Simulation summary

## Ru in the Σ5 (001) twist grain boundary of FCC Rh, solute on the roomiest Rh site, 0.72 nm² of boundary per solute atom
r2SCAN meta-GGA results
remark: this method missed its lab check
E_seg relative to a substitutional site in bulk Rh (negative if bound): 0.28 eV